Simulation summary

* low-density a-InGaZnO4 model with ρ = 4.75 g·cm⁻³, In atom (bonded to 6 O; 3.47 Å from the defect) at interstitial H (charge -1; as H on metal; nearest metals Ga at 1.7 Å, Zn at 1.8 Å, Ga at 3.1 Å, In at 3.4 Å and In at 3.5 Å): HSE06 on r2SCAN geometries (remark: such values missed their lab check, which had only other elements; a learned potential made the glass; usually not the lowest form at this charge) nuclear quadrupole interaction constant C_Q(¹¹⁵In) -229 MHz
* amorphous multicomponent oxide with In, Ga and Zn cations in a mole ratio of 3:1:2, In atom (bonded to 6 O; 2.75 Å from the defect) at interstitial H (charge +1; as a hydroxyl; nearest metals In at 2.4 Å, In at 2.6 Å, In at 2.8 Å, In at 2.9 Å and In at 3.4 Å): HSE06 on r2SCAN geometries (remark: such values missed their lab check, which had only other elements; a learned potential made the glass) nuclear quadrupole interaction constant C_Q(¹¹⁵In) -305 MHz
* amorphous In-Ga oxide (In:Ga = 3:1), In atom (bonded to 6 O at 2.04 to 2.47 Å), defect-free, quenched sample 2: LAK on r2SCAN geometries (remark: such values missed their lab check, which had only other elements; a learned potential made the glass) nuclear quadrupole interaction constant C_Q(¹¹⁵In) 317 MHz
* amorphous multicomponent oxide with In, Ga and Zn cations in a mole ratio of 2:1:1, In atom (bonded to 6 O; 2.59 Å from the defect) at interstitial H (charge -1; as a hydroxyl; nearest metals Zn at 2.4 Å, Zn at 2.5 Å, In at 2.6 Å, In at 2.8 Å and In at 3.0 Å): LAK on r2SCAN geometries (remark: such values missed their lab check, which had only other elements; a learned potential made the glass; metals trap two of the electrons, and in HSE06 such forms are almost never as stable as charge +1; the sign means little, as η is near 1) nuclear quadrupole interaction constant C_Q(¹¹⁵In) 175 MHz
* amorphous In-Ga oxide (In:Ga = 2:1), In atom (bonded to 6 O; 3.09 Å from the defect) at an O vacancy holding two H (charge +2; as one H on metal and a hydroxyl; the missing O was bonded to 4 In; nearest metals In at 2.1 Å, In at 2.2 Å, In at 2.3 Å, In at 2.6 Å and In at 3.6 Å): LAK on r2SCAN geometries (remark: such values missed their lab check, which had only other elements; a learned potential made the glass) nuclear quadrupole interaction constant C_Q(¹¹⁵In) -163 MHz
* amorphous In2O3, In atom (with a share of the trapped electrons; neighbours O at 2.18, 2.25, 2.25 and 2.26 Å; nearest metal In at 3.08 Å; 1.91 Å from the defect) at an O vacancy holding one H (charge -1; as H on metal; the missing O was bonded to 3 In; nearest metals In at 1.8 Å, In at 1.9 Å, In at 2.2 Å, In at 3.5 Å and In at 3.5 Å): r2SCAN meta-GGA (remark: such values missed their lab check, which had only other elements; a learned potential made the glass; it may ionize in a larger cell; metals trap two of the electrons, and in HSE06 such forms are almost never as stable as charge +1; the sign means little, as η is near 1) nuclear quadrupole interaction constant C_Q(¹¹⁵In) 208 MHz, asymmetry parameter η of the electric field gradient tensor 0.87
* amorphous multicomponent oxide with In, Ga and Zn cations in a mole ratio of 5:1:3, In atom (bonded to 6 O; 3.83 Å from the defect) at an O vacancy (charge 0; the missing O was bonded to 2 In, 1 Ga and 1 Zn; nearest metals In at 1.6 Å, In at 2.0 Å, Zn at 2.5 Å, Ga at 2.8 Å and Zn at 3.6 Å): r2SCAN meta-GGA (remark: such values missed their lab check, which had only other elements; a learned potential made the glass; the sign means little, as η is near 1) nuclear quadrupole interaction constant C_Q(¹¹⁵In) 132 MHz, asymmetry parameter η of the electric field gradient tensor 0.95
* In-Ga-O in the amorphous phase (In:Ga at. ratio 1:1), In atom (with a share of the trapped electrons; neighbours O at 2.08, 2.14, 2.17 and 2.50 Å; nearest metal Ga at 2.55 Å; 2.19 Å from the defect) at an O vacancy (charge 0; the missing O was bonded to 1 In and 2 Ga; nearest metals Ga at 1.6 Å, In at 2.2 Å, Ga at 3.1 Å, Ga at 3.7 Å and In at 3.8 Å): LAK on r2SCAN geometries (remark: such values missed their lab check, which had only other elements; a learned potential made the glass) nuclear quadrupole interaction constant C_Q(¹¹⁵In) -350 MHz, asymmetry parameter η of the electric field gradient tensor 0.12